Calculated properties

Q: What does DFT-r2SCAN give for the Y-Rh-Cu-Zn compound Y$_4$RhCu$_2$Zn in #166?
A: The mean net atomic charge of Y from Bader analysis is 1.53 e, the mean net atomic charge of Rh from Bader analysis is -2.15 e, the mean net atomic charge of Cu from Bader analysis is -1.31 e and the mean net atomic charge of Zn from Bader analysis is -1.34 e.

Task: estimate the DFT-r2SCAN result for Fr$_3$(B$_{12}$H$_{12}$)Cl in #166.
Answer: mean net atomic charge of Fr from Bader analysis 0.89 e, mean net atomic charge of B from Bader analysis 0.50 e, mean net atomic charge of H from Bader analysis -0.66 e and mean net atomic charge of Cl from Bader analysis -0.86 e

Task: estimate the DFT-r2SCAN result for the Mg-In-Sn compound Mg$_4$In$_{15}$Sn in #123.
Answer: mean net atomic charge of Mg from Bader analysis 1.43 e, mean net atomic charge of In from Bader analysis -0.38 e and mean net atomic charge of Sn from Bader analysis -0.10 e

Task: estimate the DFT-r2SCAN result for the Mn-Rh-Pt compound Mn$_3$RhPt$_4$ in #65.
Answer: mean net atomic charge of Mn from Bader analysis 0.99 e, mean net atomic charge of Rh from Bader analysis -0.12 e and mean net atomic charge of Pt from Bader analysis -0.71 e

Task: estimate the r2SCAN+rVV10 result for C₁₅H₈BrNS₂ in P1̄.
Answer: mean net atomic charge of C from Bader analysis 0.02 e, mean net atomic charge of H from Bader analysis 0.06 e, mean net atomic charge of N from Bader analysis -1.27 e, mean net atomic charge of S from Bader analysis 0.28 e and mean net atomic charge of Br from Bader analysis -0.09 e

Q: What does DFT-r2SCAN give for RbLi6TaO6 in R-3m?
A: The mean net atomic charge of Rb from Bader analysis is 0.78 e, the mean net atomic charge of Li from Bader analysis is 0.88 e, the mean net atomic charge of Ta from Bader analysis is 2.99 e and the mean net atomic charge of O from Bader analysis is -1.51 e.

Task: estimate the r2SCAN+rVV10 result for C18H18SiSn in P-1.
Answer: mean net atomic charge of Sn from Bader analysis 1.27 e, mean net atomic charge of Si from Bader analysis 1.97 e, mean net atomic charge of C from Bader analysis -0.11 e and mean net atomic charge of H from Bader analysis -0.07 e

Q: What does DFT-r2SCAN give for the Ba-Cu-Zn compound BaCuZn$_2$ in #166?
A: The mean net atomic charge of Ba from Bader analysis is 1.13 e, the mean net atomic charge of Cu from Bader analysis is -0.53 e and the mean net atomic charge of Zn from Bader analysis is -0.30 e.

Task: estimate the DFT-r2SCAN result for LaPd2PtSi in I4mm.
Answer: mean net atomic charge of La from Bader analysis 1.67 e, mean net atomic charge of Pd from Bader analysis -0.59 e, mean net atomic charge of Pt from Bader analysis -1.34 e and mean net atomic charge of Si from Bader analysis 0.85 e

Task: estimate the DFT-r2SCAN result for YPdIn2 in Cmcm.
Answer: mean net atomic charge of Y from Bader analysis 1.66 e, mean net atomic charge of Pd from Bader analysis -1.25 e and mean net atomic charge of In from Bader analysis -0.20 e

Task: estimate the DFT-r2SCAN result for the strontium niobium oxide Sr$_4$Nb$_3$O$_{10}$ in #139.
Answer: mean net atomic charge of Sr from Bader analysis 1.61 e, mean net atomic charge of Nb from Bader analysis 2.47 e and mean net atomic charge of O from Bader analysis -1.39 e

Q: What does DFT-r2SCAN give for Sc2Mn4Cu3C3 in C2/c?
A: The mean net atomic charge of Sc from Bader analysis is 1.66 e, the mean net atomic charge of Mn from Bader analysis is 0.76 e, the mean net atomic charge of Cu from Bader analysis is -0.61 e and the mean net atomic charge of C from Bader analysis is -1.51 e.

Task: estimate the DFT-r2SCAN result for KC4O2F2 in P2/c.
Answer: mean net atomic charge of K from Bader analysis 0.90 e, mean net atomic charge of C from Bader analysis 0.76 e, mean net atomic charge of O from Bader analysis -1.29 e and mean net atomic charge of F from Bader analysis -0.67 e

Q: What does DFT-r2SCAN give for the ruthenium iridium gallium silicide RuIrGaSi in #216?
A: The mean net atomic charge of Ru from Bader analysis is -0.49 e, the mean net atomic charge of Ir from Bader analysis is -1.19 e, the mean net atomic charge of Ga from Bader analysis is 0.79 e and the mean net atomic charge of Si from Bader analysis is 0.88 e.

Q: What does DFT-r2SCAN give for the lanthanum iridium silicide LaIr$_6$Si$_4$ in #187?
A: The mean net atomic charge of La from Bader analysis is 1.61 e, the mean net atomic charge of Ir from Bader analysis is -0.99 e and the mean net atomic charge of Si from Bader analysis is 1.08 e.

Task: estimate the DFT-r2SCAN result for the manganese palladium arsenide MnPd$_3$As$_2$ in #2.
Answer: mean net atomic charge of Mn from Bader analysis 0.81 e, mean net atomic charge of Pd from Bader analysis -0.15 e and mean net atomic charge of As from Bader analysis -0.18 e

Q: What does DFT-r2SCAN give for the europium gadolinium copper sulfide EuGdCuS$_3$ in #63?
A: The mean net atomic charge of Eu from Bader analysis is 1.53 e, the mean net atomic charge of Gd from Bader analysis is 1.87 e, the mean net atomic charge of Cu from Bader analysis is 0.39 e and the mean net atomic charge of S from Bader analysis is -1.26 e.

Q: What does r2SCAN+rVV10 give for C$_7$H$_8$N$_2$OS in #14?
A: The mean net atomic charge of C from Bader analysis is 0.35 e, the mean net atomic charge of H from Bader analysis is 0.14 e, the mean net atomic charge of O from Bader analysis is -1.23 e, the mean net atomic charge of N from Bader analysis is -1.33 e and the mean net atomic charge of S from Bader analysis is 0.36 e.

Q: What does DFT-r2SCAN give for PmHoO$_2$Te in #11?
A: The mean net atomic charge of Pm from Bader analysis is 2.07 e, the mean net atomic charge of Ho from Bader analysis is 2.08 e, the mean net atomic charge of O from Bader analysis is -1.41 e and the mean net atomic charge of Te from Bader analysis is -1.33 e.

Task: estimate the DFT-r2SCAN result for the V-Ni-Pd compound V$_6$NiPd in #200.
Answer: mean net atomic charge of V from Bader analysis 0.56 e, mean net atomic charge of Ni from Bader analysis -1.46 e and mean net atomic charge of Pd from Bader analysis -1.89 e

Task: estimate the r2SCAN+rVV10 result for RaIF in #129.
Answer: mean net atomic charge of Ra from Bader analysis 1.65 e, mean net atomic charge of I from Bader analysis -0.76 e and mean net atomic charge of F from Bader analysis -0.88 e

Q: What does r2SCAN+rVV10 give for Sr$_2$ZnSbAs in #11?
A: The mean net atomic charge of Sr from Bader analysis is 1.43 e, the mean net atomic charge of Zn from Bader analysis is 0.12 e, the mean net atomic charge of Sb from Bader analysis is -1.36 e and the mean net atomic charge of As from Bader analysis is -1.63 e.

Q: What does DFT-r2SCAN give for MgGa2 in P63/mmc?
A: The mean net atomic charge of Mg from Bader analysis is 1.58 e and the mean net atomic charge of Ga from Bader analysis is -0.79 e.

Task: estimate the DFT-r2SCAN result for the Cr-Rh-Pt compound CrRh$_9$Pt$_2$ in #123.
Answer: mean net atomic charge of Cr from Bader analysis 1.03 e, mean net atomic charge of Rh from Bader analysis -0.04 e and mean net atomic charge of Pt from Bader analysis -0.32 e

Q: What does r2SCAN+rVV10 give for CsKSnSeS$_2$ in #12?
A: The mean net atomic charge of Cs from Bader analysis is 0.81 e, the mean net atomic charge of K from Bader analysis is 0.83 e, the mean net atomic charge of Sn from Bader analysis is 1.46 e, the mean net atomic charge of Se from Bader analysis is -0.99 e and the mean net atomic charge of S from Bader analysis is -1.06 e.

Q: What does DFT-r2SCAN give for the scandium plutonium sulfide Sc$_3$PuS$_6$ in #11?
A: The mean net atomic charge of Sc from Bader analysis is 1.88 e, the mean net atomic charge of Pu from Bader analysis is 1.83 e and the mean net atomic charge of S from Bader analysis is -1.25 e.

Q: What does DFT-r2SCAN give for Sc$_6$AsP$_2$Se$_3$ in #12?
A: The mean net atomic charge of Sc from Bader analysis is 1.66 e, the mean net atomic charge of As from Bader analysis is -1.79 e, the mean net atomic charge of P from Bader analysis is -1.94 e and the mean net atomic charge of Se from Bader analysis is -1.43 e.

Task: estimate the DFT-r2SCAN result for the scandium ruthenium silicide Sc$_2$Ru$_3$Si$_5$ in #72.
Answer: mean net atomic charge of Sc from Bader analysis 1.64 e, mean net atomic charge of Ru from Bader analysis -1.35 e and mean net atomic charge of Si from Bader analysis 0.16 e

Task: estimate the DFT-r2SCAN result for the Ba-Zn-Sn compound BaZnSn in #194.
Answer: mean net atomic charge of Ba from Bader analysis 1.28 e, mean net atomic charge of Zn from Bader analysis -0.24 e and mean net atomic charge of Sn from Bader analysis -1.04 e

Q: What does DFT-r2SCAN give for the hafnium nickel arsenide Hf$_3$Ni$_3$As$_4$ in #220?
A: The mean net atomic charge of Hf from Bader analysis is 1.79 e, the mean net atomic charge of Ni from Bader analysis is -0.61 e and the mean net atomic charge of As from Bader analysis is -0.89 e.

Task: estimate the r2SCAN+rVV10 result for C14H18CuIN4S2 in C2/c.
Answer: mean net atomic charge of N from Bader analysis -1.30 e, mean net atomic charge of H from Bader analysis 0.06 e, mean net atomic charge of Cu from Bader analysis 0.61 e, mean net atomic charge of C from Bader analysis 0.28 e, mean net atomic charge of S from Bader analysis 0.09 e and mean net atomic charge of I from Bader analysis -0.59 e

Q: What does DFT-r2SCAN give for Pd$_7$As$_2$Se$_2$ in #12?
A: The mean net atomic charge of Pd from Bader analysis is -0.02 e, the mean net atomic charge of As from Bader analysis is 0.22 e and the mean net atomic charge of Se from Bader analysis is -0.16 e.